Within HSE06 hybrid DFT, Si4BiAs5 [Cm] is found to have a theoretical bandgap energy of 1.65 eV.
NbSiBr6Cl2 [C2/m] was studied in r2SCAN+rVV10, where its theoretical bandgap energy equals 1.24 eV.